Computed values

1. monoclinic ScOF in P21/c: HSE06 calculated E_g 6.45 eV
2. ZrMoSe₄ in P6̄m2, on the lattice of TiMoSe4: LDA calculated E_g 0.00 eV
3. BeZn₃Se₄ in P4̄3m: r2SCAN+D4 calculated E_g 2.48 eV
4. LiCu₂Si in Fm3̄m, at 10 GPa: r2SCAN calculated E_g 0.00 eV
5. In₅Ga₂P₅As₂ in R3m, at 2 GPa: DD-RSH-CAM calculated E_g 1.03 eV
6. In₃GaAs₃Sb in Pm, -0.75% uniaxial strain along [001]: HISS+SOC calculated E_g 0.24 eV
7. InVO₄ in Pnc2, on the lattice of InNbO4: r2SCAN+D3(BJ)+SOC calculated E_g 2.33 eV
8. Li₂SnN₂ in P3̄m1: GW (G₀W₀@PBE) calculated E_g 2.92 eV